First-principles data

*CH3CH2I → *C2H5 + *I on Mo(110) predosed with fluorine to 10.7 atoms nm⁻², slab area 1.12 × 10⁻¹⁴ cm² per cell
functional: RPBE//rev-vdW-DF2
remark: not checked against measurements; the layer rearranges into a higher form than its reference, and a lower one may exist; the layer has a lower arrangement that the search missed
reaction energy at infinite separation of the adsorbed species: -1.25 eV

oxygen vacancy (V_O) in amorphous indium zinc oxide with In:Zn = 1:1, averaged over 5 sites having 4 In about the O site, Fermi energy at the conduction band edge, with respect to ½O2
functional: HSE06
remark: a learned potential made the glass; not checked against measurements
formation energy in charge state +2: 2.35 eV

In2O3 (amorphous), In atom (bonded to 6 O at 2.10 to 2.37 Å), pristine, quenched model 5
functional: LAK on r²SCAN geometries
remark: such values missed their lab check, which had only other elements; a learned potential made the glass; the sign means little, as η is near 1
indium-115 quadrupolar coupling C_Q: 187 MHz

SrO-terminated, hydroxylated and reconstructed tetragonal SrTiO3(001) surface with two-Sr-bridging OH and lattice OH, after uptake of 0.8 HF per nm², periodic surface cell, 1.21 nm² in area
functional: r²SCAN+rVV10
remark: a rebuilt layer, which a real surface needn't reach; from a provisional projection
initial mean ICOHP of intact Sr–O backbonds, surface Sr later bonded to 1 added F: -0.75 eV
final-state average ICOHP of the unbroken back bonds to O of surface Sr atoms having 1 added F neighbors: -0.69 eV

unpassivated germanium (100) in the p(2×2) tilted-dimer structure, surface Ge atom (bonded to 3 Ge, and to Ti of the adsorbate; 0.4 Å below the adsorbate-free surface's top heavy atom) beside the adsorbed product of the step TiCl4 → TiCl3* + Cl*, at a coverage of 0.78/nm²
functional: r²SCAN ΔSCF on r²SCAN+rVV10 geometries
remark: its lab check passed, but had no case like this; a 3p hole stands in for the 3d one; the product may have lower forms
Ge 3d5/2 BE (vs. E_vac of the adsorbate-free surface, one-point calibration to experiment): 33.59 eV
ΔE_B(Ge 3d5/2) relative to the substrate line: -0.21 eV
Ge 3d5/2 XPS shift due to initial-state effects, measured from the substrate's own peak: -0.13 eV
core-hole screening contribution to the Ge 3d5/2 BE shift relative to the substrate signal: -0.08 eV

Th diffusion along the coincidence interface of Ir(111) with two sheets of graphene, supercell with 13:16 surface unit cells, rotation angle 13.9°, in-plane strains in graphene of -0.5% and -0.5%
functional: rev-vdW-DF2
remark: the same calculation in r2SCAN missed its lab check; an idealized interface
segregation energy referenced to the solute's lowest-energy site in bulk Ir (negative values favor segregation): -4.51 eV

adsorbate-free Co (0001) facet, S atom (bonded to 3 O and C) of intact adsorbed MeSO3H, at a coverage of 1.19/nm²
functional: r²SCAN+rVV10
remark: at best metastable, as a reacted form is lower
length of the shortest sulfur–oxygen bond: 1.42 Å
d_max(S–O): 1.57 Å
d(S–C): 1.76 Å
z coordinate relative to the highest non-hydrogen atom of the slab without adsorbate: 3.4 Å

single Ti adatom at a square-microfacet (A-type) step on the Al(111) surface
functional: r²SCAN+rVV10
remark: the adatom is metastable, as it's lower once it enters or rearranges the surface
energy change for attachment to the step from the lower terrace, relative to the terrace site: -1.224 eV

SiH2I2* dissociation into SiHI2* and H* on Si-terminated Mo3Si(110) with 17.0 preadsorbed O atoms per nm², slab area 1.35 × 10⁻¹⁴ cm² per cell
functional: harmonic transition-state theory on optB88-vdW//rev-vdW-DF2
remark: the same calculation in rev-vdW-DF2 missed its lab check on clean surfaces' barriers; the layer has a lower arrangement that the search missed; the barrier may be too high, as the path starts above the reactants' lowest state; the saddle has no imaginary mode on a rigid slab; the surface itself rearranges; counts from the reactant's rearranged layer; the top may be too high, as its layer is in a higher form than the reactant's; the search may have missed a lower arrangement of the layer; may include a further rebuilding of the surface; any barrier to entering the layer is left out; the saddle is mainly another motion than the bond's breaking
log10 of the reactive sticking coefficient at 300 °C, neglecting site blocking by the layer: -4.2

OH-terminated amorphous InGaZnO4 (6.9 OH nm⁻²), band of the symmetric C-H stretch of CH3 bonded to N (2 modes per cell) at the reacting site before the step O-H* + O-SiMe2(NMe2)* → (O)2SiMe2* + HNMe2 (earlier: SiMe2(NMe2)2 binds at O-H and loses NMe2 as HNMe2), computational cell 1.2 nm² in area
functional: r²SCAN+rVV10
remark: such values missed their lab check in r2SCAN+rVV10; one small patch, and a learned potential made the glass
harmonic freq. (intensity-weighted avg.): 2967 cm-1
anharmonic wavenumber estimated from a Morse potential: 2833 cm-1
harmonic wavenumber ν̃ of the deuterated analogue (D instead of H): 2131 cm-1

RhAl [Pm-3m], randomly placed Si atoms on Al sites, 2.8 per 100 lattice sites, or 6% of the Al sites
functional: PBEsol
typical nearest-neighbor distance d(Si–Si): 4.35 Å
typical nearest-neighbor distance from Si to Al: 2.98 Å
typical nearest-neighbor distance from Si to Rh: 2.51 Å
typical nearest-neighbor distance d(Al–Al): 2.95 Å
typical nearest-neighbor distance from Al to Rh: 2.57 Å
typical nearest-neighbor distance d(Rh–Rh): 2.97 Å

cubic SrTiO3 (Pm-3m) containing 1.0×10²¹ cm⁻³ substitutional Si on Ti sites (6.25% site fraction), periodic array of neutral dopants, at the undoped r2SCAN lattice, site symmetry m-3m
functional: r2SCAN
remark: not checked against measurements
average first-shell distance around silicon: 1.839 Å
off-site displacement of the silicon atom: 0.00 Å
average distance from the original host atom to its nearest neighbors before substitution: 1.953 Å

Ti(CH3)Cl3* dissociation into Ti(CH3)Cl2* and Cl* on Al-terminated Al3Ti(110) with 17.1 preadsorbed H atoms per nm², slab area 1.4 × 10⁻¹⁴ cm² per cell
functional: optB88-vdW//rev-vdW-DF2
remark: the same calculation in rev-vdW-DF2 missed its lab check on clean surfaces' barriers; the search may have missed a lower arrangement of the layer; it binds differently on the clean surface
transition-state energy relative to that on the clean surface, both referenced to the gas phase: 0.67 eV

Fe_6 cluster on the clean GaN(10-10) surface, lowest-energy non-flat-lying structure
functional: r²SCAN+rVV10
shortest Fe-Fe bond length in the cluster: 2.29 Å
shortest distance to a surface N atom: 1.90 Å
net Bader charge of the cluster: 1.45 e
sum of the Hirshfeld spin moments of the cluster atoms: 19.7 μB
adhesion energy relative to the free cluster frozen in its supported geometry (positive = bound): 10.10 eV

silicon–hydrogen bond cleavage by the OH⁻ ion in water for silicon modeled as a Si(SiH3)3-H cluster, 4 additional explicit water molecules, 1 M etchant, associative mechanism
functional: DLPNO-CCSD(T)/CBS//B3LYP-D4 plus ωB97M-V/SMD solvation
remark: this method missed its lab check
ΔG‡ at 25 °C (maximum rise in G from the reactants or any prior minimum): 88.9 kJ mol⁻¹
log10 of the Eyring rate constant per bond (s⁻¹) at 25 °C and 1 M etchant: -2.8

SiF4 on Si(110) terminated by one H atom per surface Si atom, 0.80 intact molecules per nm²
functional: r²SCAN+rVV10
remark: not checked against measurements
ΔE_ads (negative means binding): -0.19 eV

C-type Y2O3, Al dopant on an Y site, charge +1, spin 1/2, on the Y site with 6 O at a mean 2.28 Å, about C1 symmetry, nucleus: Y with 6 O at 2.21 to 2.35 Å, 2.32 Å from the atom with the most spin
functional: r²SCAN on HSE06 geometries
remark: the isotropic part lacks core polarization
⁸⁹Y Fermi contact coupling a_iso: 5.80 MHz
⁸⁹Y uniaxial hyperfine constant (A∥ − a_iso)/2: -0.16 MHz

Hf-site Ga near the a-HfO2/a-InGaZnO4 interface, distance to interface 2 = 5.9 Å, in a-HfO2, O coordination number 7
functional: HISS
remark: one site in one model; shallow levels aren't counted
stable charge state at the a-InGaZnO4 VBM: 1 e
defect charge state with the Fermi level at the conduction band edge of amorphous InGaZnO4: -1 e

OH-terminated amorphous SiO2 (4.1 OH nm⁻²), band of the symmetric Si-Cl stretch of Cl bonded to Si (one mode per cell) at the reacting site after the step O-H* + SiHCl3 → O-SiHCl2* + HCl, computational cell 1.5 nm² in area
functional: rev-vdW-DF2
remark: one small patch, and a learned potential made the glass; the product may have lower forms
d_avg of the bonds involved in the stretching mode: 2.067 Å

Au [Fm-3m], Au-site V impurity at the 60° dislocation (b = 1/2⟨110⟩), b = 1/2⟨110⟩, line direction ⟨110⟩, slip plane (111), defect spacing of 8.7 Å along the line
functional: RPBE on PBEsol geometries
remark: the same calculation in r2SCAN missed its lab check in other metals; only the best place tried, as it's hardly bound or is repelled
defect–dislocation binding energy, positive for attraction: -0.01 eV

the reactant complex of the gas-phase protolysis WO(CH3O)2F2 + CH3OH → WO(CH3O)3F + HF, singlet
functional: r²SCAN-D4//ωB97X-D3(BJ)
remark: not checked against measurements
ΔH_298 with respect to the isolated reactants: -67.9 kJ mol⁻¹

rocksalt MgO, pair made of an Al dopant on a Mg site and a vacancy on the Mg sublattice, charge 0, spin 1/2, about Cs symmetry, nucleus: Al with 6 O at 1.91 to 2.06 Å, part of the defect, 3.58 Å from the atom with the most spin
functional: DD-PBE0 on HSE06 geometries
remark: HSE06, which gave the structure, may spread the hole too far; its structure isn't quite that of the measured centre
quadrupole coupling constant C_Q(²⁷Al): -2.13 MHz
Voronoi spin population of the atom: 0.000 electrons

initially bare amorphous HfO2, with O replaced by 2 F at 0.8 per nm², recoil ejection of HfF from the surface, collective kick of the HfF unit (shared ligands in) along the surface normal, outward, 5 Hf–O and 1 F–Hf bonds to the surface, Hf at −1.08 Å relative to the highest atom, 1.19 nm² cell, 0 K
functional: HSE06 on r²SCAN geometries
remark: not checked against measurements; a learned potential made the glass
energy required to fully detach neutral HfF without re-optimisation of either fragment: 20.43 eV

reaction Rh(EtCp)(chd)* → Rh(EtCp)* + chd* on Rh(211) precovered with 7.9 NH per nm², 1.78 nm² cell, chd: 1,3-cyclohexadiene
functional: rev-vdW-DF2
remark: this method missed its lab check on clean surfaces' barriers; it binds differently on the clean surface
transition-state energy relative to that on the clean surface, both referenced to the gas phase: 3.51 eV

P63mc ZnO containing 2.6×10²¹ cm⁻³ of Mo_Zn substitutional defects (6.25% of Zn sites), neutral dopants in periodic images, cell of undoped host at r2SCAN, C_s, no SOC
functional: r2SCAN
remark: not checked against measurements; another form is close in energy, and other methods may prefer it
band center of the lowest majority-spin Mo d-derived CB state above the valence-band maximum: 1.19 eV
bottom of the lowest Mo d level in the majority-spin channel of the conduction band, relative to the valence band maximum: 1.05 eV
E_top − E_VBM of the lowest majority-spin Mo d resonance in the conduction band: 1.38 eV
degree of filling of the lowest majority-spin molybdenum d impurity level in the conduction band: 100 %
share on Mo of the lowest majority-spin Mo d level in the conduction band: 74 %

IrCl(CO)3* → IrCl(CO)2* + CO* on Ir(111) precovered with 21.3 B atoms/nm², slab area 1.03 × 10⁻¹⁴ cm² per cell
functional: r²SCAN+rVV10//rev-vdW-DF2
remark: the same calculation in rev-vdW-DF2 missed its lab check on clean surfaces' barriers; the barrier may be too high, as the path starts above the reactants' lowest state; the search may have missed a lower arrangement of the layer
E_a,app (from the gas-phase reactant): -1.62 eV
transition-state energy relative to that on the clean surface, both referenced to the gas phase: 2.30 eV

AlAs (space group F-43m) doped with C to 1.4×10²¹ cm⁻³ (6.25% substitution of As), periodic neutral impurities, r2SCAN lattice of the undoped host, spin-orbit coupling neglected
functional: LAK on r²SCAN geometries
remark: the same calculation in HSE06 missed its lab check
optical (conductivity) effective mass of holes: 0.598 mₑ
unscreened plasma frequency: 1.77 eV

bare zinc-blende ZnS(110), Cl atom (bonded to Mo; one of 2 alike) of intact adsorbed MoO2Cl2, at a coverage of 0.82/nm²
functional: HSE06 ΔSCF on r²SCAN+rVV10 geometries
remark: its lab check passed, but had no case like this; less sure, as electrons probably drifted into a level that the hole pulls down
Cl 2p3/2 BE (vs. E_vac of the adsorbate-free surface, one-point calibration to experiment): 204.44 eV

HfZrO4 [Pc], pair made of a F dopant on an O site and an Y dopant on a Zr site, polar orthorhombic polymorph, (001) planes occupied alternately by hafnium and zirconium, net charge +1, electron spin 1/2, at the oxygen position averaging 2.11 Å from 1 Hf and 2 Zr, symmetry close to C1
functional: DD-PBE0 on HSE06 geometries
remark: a lower, rearranged state exists
total spin population on the F atoms: 0.00 electrons
total spin population on the Hf atoms: -0.03 electrons
total spin population on the O atoms: 1.04 electrons
total spin population on the Y atoms: 0.00 electrons
total spin population on the Zr atoms: -0.01 electrons

gaseous NHSiMe3, name: trimethylsilylaminyl radical
functional: G0W0@ωB97X-D3(BJ)//ωB97X-D3(BJ)
remark: not checked against measurements
binding energy of occupied level 13, counted from the highest, with levels of like energy grouped: 16.6 eV
binding energy of occupied level 14, counted from the highest, with levels of like energy grouped: 22.2 eV
binding energy of occupied level 15, counted from the highest, with levels of like energy grouped: 23.0 eV
binding energy of occupied level 16, counted from the highest, with levels of like energy grouped: 24.8 eV
binding energy of occupied level 17, counted from the highest, with levels of like energy grouped: 26.2 eV

gaseous AlF2Cl, name: chlorodifluoroaluminium
functional: binary-encounter-Bethe (BEB) theory on G0W0 levels//ωB97X-D3(BJ)
remark: not checked against measurements
electron-impact total ionization cross section (TICS) at 200 eV: 6.35 Å²
electron-impact total ionization cross section (TICS) at 500 eV: 3.93 Å²
electron-impact total ionization cross section (TICS) at 1000 eV: 2.44 Å²

Si0.5Ge0.5(100) surface with OH on the Si atom and H on the Ge atom of every dimer, on alternating sides of the dimer row, etch step (*Ge)2(*GeH)Si(OH) + HF(g) + HF(g) → (*Ge)2(*GeH)SiF + HF(g) + H2O(g) (HF replacing OH, with a second HF as the proton's relay), cleavage of the 1.66 Å bond of the Si initially coordinated by O at 1.66 Å and Ge at 2.39, 2.39 and 2.46 Å, cell area 1.22 nm²
functional: HSE06-D3(BJ)//r²SCAN+rVV10
remark: r2SCAN+rVV10 missed its lab check on barriers; one random arrangement of the alloy
reaction barrier measured from the adsorbed initial state: 1.09 eV
maximum energy increase from any state to any later state along the reaction path, counting desorption: 1.09 eV